{"formula": "SnZnSSe", "sg": "P63mc, No. 186", "case": "on the lattice of HgZnSSe", "xc": "HSE06", "computed band-gap energy [eV]": 0.62}
{"formula": "ZrPo", "sg": "P63/mmc, No. 194", "xc": "r2SCAN", "frequency of the lowest Γ-point optical mode (negative values denote imaginary frequencies) [cm⁻¹]": 92.34}
{"formula": "Ta2Co2AlAs (tantalum cobalt aluminum arsenide)", "sg": "I-42d, No. 122", "xc": "PBEsol", "computed E_g^dir [eV]": 0.844}
{"formula": "intermetallic Ru2FeNiAl4", "sg": "P4mm, No. 99", "xc": "PBEsol", "remark": "without LO-TO splitting", "highest phonon wavenumber at q = 0 (without LO–TO splitting) [cm⁻¹]": 371}
{"formula": "Mg3ZnO4", "sg": "Pmmm", "case": "+2% biaxial strain in the (100) plane", "xc": "HSE06@PBE", "computed band-gap energy [eV]": 4.70}
{"formula": "Cu2HgSiSTe3", "sg": "Cm, No. 8", "xc": "r2SCAN", "computed band-gap energy [eV]": 0.25}
{"formula": "YAuTe2 (yttrium gold telluride)", "sg": "R-3m, No. 166", "xc": "PET-MAD-S 1.6 (machine-learned potential)", "elastic modulus C11 [GPa]": 92.13, "elastic modulus C12 [GPa]": 60.03, "elastic modulus C13 [GPa]": 52.50, "elastic modulus C33 [GPa]": 88.35, "elastic modulus C44 [GPa]": -0.35}
{"formula": "MnNi2Ga", "sg": "P4/mmm", "xc": "r2SCAN", "remark": "doubtful: it relaxed to a cell whose proportions differ from the given one's by over 8%", "atomic volume [Å³/atom]": 12.1}
{"formula": "intermetallic Co7Ni3", "sg": "C2/m, No. 12", "xc": "r2SCAN", "volumetric mass density [g cm⁻³]": 9.168, "average nearest-neighbor distance [Å]": 2.458, "a-axis length [Å]": 12.59, "b-axis lattice constant [Å]": 3.489, "unit-cell parameter c [Å]": 4.944, "lattice angle β of the conventional cell [deg]": 101.0}
{"formula": "CBrN", "sg": "Pmmn, No. 59", "xc": "PBEsol+D3(BJ)", "computed band-gap energy [eV]": 5.51}
{"formula": "Li7TaO6 (lithium tantalum oxide)", "sg": "R3, No. 146", "case": "+0.75% shear strain between [0001] and [11-20]", "xc": "HSE06", "computed band-gap energy [eV]": 6.13}
{"formula": "intermetallic TiCo7", "sg": "Fm-3m, No. 225", "case": "-2.25% biaxial strain in the (001) plane", "xc": "PBEsol+DMFT", "largest persistent d-electron local moment in the paramagnet [Bohr magnetons]": 0.494, "maximum equal-time d-shell moment [Bohr magnetons]": 1.617, "quasiparticle mass enhancement 1/Z": 1.740}
{"formula": "Cu8AgAu", "sg": "P2/m", "case": "on the lattice of Pt8AgAu", "xc": "MGGAC", "DOS near E_F (about ±0.2 eV) [states/eV per atom]": 0.295}
{"formula": "MoP2 (molybdenum phosphide)", "sg": "Cmc21, No. 36", "xc": "BEEF-vdW", "atomic volume [Å³/atom]": 14.8}
{"formula": "intermetallic Nb3Mo5", "sg": "P4/mmm, No. 123", "xc": "HSE12s", "remark": "without LO-TO splitting", "highest phonon wavenumber at q = 0 (without LO–TO splitting) [cm⁻¹]": 284}
{"formula": "Cr2GaC MAX phase", "sg": "P63/mmc, No. 194", "case": "-3% biaxial strain in the (0001) plane", "xc": "LDA", "DOS near E_F (about ±0.2 eV) [states/eV per atom]": 0.741}